crystal  symmetry  method  remark  enthalpy of formation [eV/atom]
PtAuPb₂  Pmma, orthorhombic  PBEsol  doubtful: it relaxed to a cell whose proportions differ from the given one's by over 8%  -0.10
Zr4C2PSe  P-6m2  PBEsol  -  -1.25
CaAs₄  P2₁/c, monoclinic  r²SCAN  -  -0.53
CoNi5  P-62m  MS-B86bl  doubtful: it includes the strain energy of another functional's geometry  0.03
SrAuAl  Pnma, orthorhombic  MACE-MPA-0 (machine-learned potential)  -  -0.60
Pb₂SnS₃  Pmmn, orthorhombic  HSE06  -  -0.48
BeCu₂SiTeSe₃  P1, triclinic  HSE06  doubtful: it includes the strain energy of another functional's geometry  -0.48
Mg2WO5  Cmcm  PBEsol  -  -2.49
GeHf₄C₄Sn  I4̄, tetragonal  r²SCAN  -  -0.07
Zn4S3Te  Pm  r²SCAN  -  -0.83
Pb₃Sn₂BeTe₆  C2/m, monoclinic  MACE-MPA-0 (machine-learned potential)  -  -0.25
Pb₄Ge₇C₅  Pm, monoclinic  SOGGA  doubtful: it includes the strain energy of another functional's geometry  0.62